O5SiW (Pmmm), at 8 GPa
functional: PBEsol
density of states within about 0.4 eV of the Fermi level: 0.287 states/eV per atom

Fe2Si2Zr (I4/mmm), +2.4% biaxial strain in the (001) plane
functional: LDA
density of states within about 0.2 eV of the Fermi level: 0.611 states/eV per atom

SrCaHf2O6 (P4/mmm)
functional: B3LYP
calculated smallest direct gap: 5.704 eV

Ba2Ge3O12Zr2 (R-3)
functional: vdW-DF-cx
remark: doubtful: it includes the strain energy of another functional's geometry
formation energy: -2.7 eV per atom